Calculated properties

1. Bi2SeO6 (space group Ccce): SevenNet-0 (machine-learned potential) Voigt–Reuss–Hill shear modulus 28.96 GPa, E_VRH 79.25 GPa, Hill-averaged Poisson ratio 0.368, longitudinal wave velocity of the polycrystalline aggregate 4.275 km s⁻¹, polycrystalline transverse sound velocity 1.953 km s⁻¹, elastic-constant Debye temperature TD 269.3 K
2. Ba4AlInSn2As2 (space group Pm): r2SCAN Voigt–Reuss–Hill shear modulus 16.04 GPa, E_VRH 40.43 GPa, enthalpy of mixing ΔH_mix from the P21/m end members Ba₂AlSnAs and Ba₂InSnAs 3.116 meV atom⁻¹, Hill-averaged Poisson ratio 0.261, longitudinal wave velocity of the polycrystalline aggregate 3.216 km s⁻¹, polycrystalline transverse sound velocity 1.830 km s⁻¹